Simulation summary

We ran LDA on substitutional Cd on the Au site in L10 AuCu (space group P4/mmm) (1 in 16) (remark: doubtful: it includes the strain energy of another functional's geometry) and found that its substitution energy is 0.12 eV.